crystal	system	functional	remark	result
Mo interstitial in a-Y2Si2O7	net charge 0, mean of the cells	r2SCAN	a learned potential made the glass	Bader charge of Mo (at the transition state of migration) 0.95 e; net spin moment (at the transition state of migration) 3 μB; distance from Mo to its nearest atom (at the transition state of migration) 2.05 Å; strain energy of the glass (at the transition state of migration) 6.18 eV
an extra Mo atom in amorphous SiO2 of ordinary density, built by bond switching	charge +1, mean over cells' lowest sites	r2SCAN	the glass is a bond-switching model	Bader charge of Mo 0.90 e; net spin moment 5 μB
clean Ta(110) surface	Mo atom (bonded to 6 C, and to 2 Ta of the surface) of intact adsorbed Mo(CO)6, adsorbate coverage of 0.81 per nm²	r2SCAN on r2SCAN+rVV10 geometries	-	Bader charge of Mo (ground state) 1.24 e; Bader charge of Mo (with the core hole, counting its charge) 0.85 e; adsorbate's gain of Bader electrons with the core hole (which overstates the charge transfer) 0.99
clean Mo(110) surface	surface Mo atom (bonded to 10 Mo, and to I of the adsorbate; level with the adsorbate-free surface's top heavy atom; one of 2 alike) beside intact adsorbed HI, adsorbate coverage of 0.89 per nm²	r2SCAN on r2SCAN+rVV10 geometries	at best metastable, as a reacted form is lower	Bader charge of Mo (ground state) 0.03 e; Bader charge of Mo (with the core hole, counting its charge) -0.40 e